When sodium lead sulfide (Na₂Pb₂S₃) [C2/m, #12] is calculated with WC, the V/N is 28.3 Å3/atom.

We ran EAM (force field) on the (010) surface of CoPt₂Ni₃ intermetallic [Cm, #8] (slab thickness = 3.9 Å) and found that its specific surface energy is 2.62 J m-2.

When the (010) surface of Mg₂ScSn₃ intermetallic [Cmmm, #65] (slab thickness = 14.3 Å) is calculated with GGA-PBEsol, the electronic density of states near the Fermi level (within about 0.2 eV) is 0.465 states/eV per atom.

We ran r²SCAN on InAl₂P₂Sb [I4̄m2, #119] and found that its V/N is 25.0 Å3/atom.

When tellurium substituting for arsenic in Cs₂GeAs₂ [Ibam, #72] (1/12 substitution) is calculated with DD-PBE0, the calculated HOMO-LUMO energy gap ΔEHL is 0.842 eV, the total magnetic moment per cell is 1 μB and the largest local spin magnetic moment μ_spin is 0.120 μB.

We ran r²SCAN on manganese cobalt germanide (Mn₆Co₅Ge) [Cmmm, #65] and found that its net magnetization is 2.12 Bohr magnetons per atom.

We ran HSE on the (010) surface of Ag₄Al₃ intermetallic [Cm, #8] (slab thickness = 7.4 Å) and found that its workfunction is 4.07 eV.

We ran GGA-PBEsol on a praseodymium orthoarsenate(001) slab [I4₁/a, #88] (slab thickness = 11.5 Å) and found that its largest local spin magnetic moment μ_spin is 1.914 μB.